First-principles data

crystal & symmetry & case & method & remark & result \\
\hline
AgCd2GaO4 & I-42m & (100) surface, 10.2 Å film & r2SCAN+D3(BJ) & - & theoretical smallest direct gap 0.670 eV \\
(110)-oriented Al$_{2}$Co$_{2}$Ti surface & I4mm, tetragonal & film thickness 11.9 Å & r2SCAN+rVV10 & doubtful: it includes the strain energy of another functional's geometry & surface energy 2.36 J/m2 \\
In$_{4}$Mg$_{5}$Pd$_{4}$ & P-1, triclinic & neutral Mg-on-In antisite ($\mathrm{Mg_{In}}$), supercell size: 26 atoms, reference: pure elements & HSE06 & doubtful: it includes the strain energy of another functional's geometry & defect formation energy -0.26 eV \\
CuAu-ordered copper indium sulfide & P-4m2, tetragonal & Te incorporated on the S sublattice ($\mathrm{Te_{S}}$), substitution level 1/16 & r2SCAN & - & lattice constant a 3.960 Å; lattice constant c 5.540 Å; mean distance from the doped site to its 4 nearest neighbours 2.655 Å; change in volume per atom 2.352 % \\
As2S2Se & P21/c & sheet, 1 layer & rMGGAC & - & ionization energy 6.06 eV \\
NbS$_{3}$SeW & Pm, monoclinic & neutral missing Se atom ($\mathrm{v_{Se}}$), 36-atom supercell & HSE06+D3(BJ) & - & density of states within about 0.4 eV of the Fermi level 0.251 states/eV per atom \\
Ga$_{4}$InLa$_{2}$Pt$_{3}$ & P-4m2, tetragonal & neutral Pt interstitial ($\mathrm{Pt_{i}}$), supercell size: 30 atoms, reference: pure elements & MACE-MPA-0 (machine-learned potential) & - & defect formation energy 0.41 eV \\
(11-20)-oriented BaInRh$_{2}$ surface & R-3m, rhombohedral & film thickness 4.6 Å & r2SCAN & - & work function 3.66 eV \\
(101)-oriented Al$_{4}$Mo$_{2}$Sc surface & I4/mmm, tetragonal & film thickness 16.5 Å & PBEsol & - & surface energy 1.96 J/m2 \\
As$_{4}$Au$_{4}$SSe$_{3}$ & P1, triclinic & - & HSE06+D3 & - & volume 23.0 Å³/atom \\
plutonium dodecaboride & Fm-3m, cubic & - & LDA & - & theoretical band gap 0.00 eV \\
(100)-oriented Ba$_{2}$S$_{2}$Se$_{2}$Ta surface & I4/mmm, tetragonal & film thickness 9.5 Å & PBEsol & - & work function 3.34 eV \\
Ta3W4Mo2 & P-3m1 & (10-10) surface, 7.8 Å film & WC & - & density of states within about 0.2 eV of the Fermi level 0.936 states/eV per atom \\
PtAgCu2 & I4/mmm & - & MACE-MPA-0 (machine-learned potential) & - & bulk modulus 139 GPa \\
Al$_{4}$As$_{2}$InSb$_{3}$ & Cm, monoclinic & - & M05-2X & - & median energy of the optical transitions 6.438 eV \\
RhGa4 & P-421c & (001) surface, 9.7 Å film & HSE06 & doubtful: it includes the strain energy of another functional's geometry & surface energy 1.12 J/m2 \\
InSnTe & R-3m & sheet, 2 layers & r2SCAN+D3(BJ) & - & theoretical smallest direct gap 0.472 eV \\
In2GaP2As & Cm & neutral As-on-In antisite (next to 1 As and 3 P), 36-atom cell, from the pure elements & r2SCAN+D3(BJ)-ATM & - & defect formation energy 2.32 eV \\
IrOTi$_{3}$ & I4/mcm, tetragonal & - & SOGGA & - & density of states within about 0.4 eV of the Fermi level 0.793 states/eV per atom \\
CaZnPH & P63mc & (11-20) surface, 7.9 Å film & PBEsol & - & electron affinity 2.80 eV \\
Ir$_{2}$Ni & - & thin (001)-oriented layer, ≈12-Å-thick layer, film plane {110} in the underlying cubic frame & HSE06 & - & density of states within about 0.2 eV of the Fermi level 0.777 states/eV per atom \\
Hf3Zr3TiN8 & R-3m & neutral C interstitial, 60-atom cell & HSEsol & - & density of states within about 0.4 eV of the Fermi level 0.154 states/eV per atom \\
Co$_{2}$MoNi & I4/mmm, tetragonal & neutral missing Mo atom ($\mathrm{v_{Mo}}$), supercell size: 32 atoms, reference: pure elements & r2SCAN & doubtful: the cells may differ in a second way, such as a distortion that only some of them made, so their differences needn't come from the stated change & defect formation energy 1.19 eV \\
(110)-oriented PdV surface & Pnma, orthorhombic & film thickness 3.9 Å & HISS & - & work function 4.35 eV \\
FrLuS2 & P63/mmc & (11-20) surface, 9.9 Å film & PBEsol & - & theoretical band gap 1.98 eV \\
Pb2CdS3 & Imm2 & (100) surface, 10.6 Å film & r2SCAN+rVV10 & - & theoretical band gap 0.45 eV \\
uranium antimonide & Pm-3m, cubic & P incorporated on the Sb sublattice ($\mathrm{P_{Sb}}$), substitution level 1/16 & LDA & - & density of states within about 0.4 eV of the Fermi level 2.789 states/eV per atom; spin polarisation near the Fermi level 69.47 %; net spin moment of the cell 40.26 μB; largest spin moment on one atom 2.146 μB \\
AsSe$_{2}$ & C2/m, monoclinic & ultrathin sheet, 1-layer slab & HSE06+D3 & - & ionization energy 5.35 eV \\
AlCu$_{2}$GaPd$_{2}$Zr$_{2}$ & P-4m2, tetragonal & neutral Ga-on-Al antisite ($\mathrm{Ga_{Al}}$), supercell size: 32 atoms, reference: pure elements & HSE06 & doubtful: it includes the strain energy of another functional's geometry & defect formation energy 0.19 eV \\
(010)-oriented AlAs$_{2}$Ga$_{2}$P surface & Imm2, orthorhombic & film thickness 11.9 Å & r2SCAN & - & theoretical smallest direct gap 1.847 eV \\
GeMn$_{8}$Os$_{2}$Si & C2/m, monoclinic & - & SevenNet-0 (machine-learned potential) & - & bulk modulus 243 GPa \\
palladium selenite & - & neutral Pd-on-Se antisite ($\mathrm{Pd_{Se}}$) in a sheet, supercell size: 40 atoms, reference: pure elements & MS-PBEl & doubtful: it includes the strain energy of another functional's geometry & defect formation energy 3.10 eV \\